gas-phase reaction CH2CCHNCH2 → CH2NCHCCH + H | a collision-limit estimate on ωB97M-V//PBE0-D3(BJ) with Lindemann falloff (remark: not checked against measurements) | log10 of an upper bound on the rate constant in s⁻¹ (300 °C, in 100 Pa of N2) -15.3
gas-phase reaction Co(Me-amd)2 → Co(Me-amd)(CH3) + CH3NCNCH3, Me-amd: N,N'-dimethylacetamidinate | transition-state theory on PBE0-D3(BJ) with Lindemann falloff (remark: the same calculation in ωB97M-V missed its lab check on main-group rates; the saddle lies below the separated products; a ground state's spin is unsure; a bond opens before this saddle, over an unknown barrier) | log10 of an upper bound on the rate constant in s⁻¹ (300 °C, in 100 Pa of N2) -6.8